DFT results

| crystal | space group | case | theory | result | measured |
|---|---|---|---|---|---|
| bcc K | - | substitutional Ba, sublattice concentration 1/32 | WC | D(E) averaged from about 0.4 eV below to about 0.4 eV above E_F 0.745 states/eV per atom | - |
| SnCdSeTe | R3m | - | SCAN | D(E) averaged from about 0.4 eV below to about 0.4 eV above E_F 0.162 states/eV per atom | - |
| 2H-SiC | P6_3mc | - | HSE06@PBE | calculated band gap 3.22 eV | band gap = 3.3 eV (2H, 298 K, indirect, approximate) |
| Zr3N2O3 | Cmc2_1 | - | PBE | lattice parameter along the a axis 3.985 Å; unit-cell edge length b 10.78 Å; unit-cell parameter c 10.85 Å | - |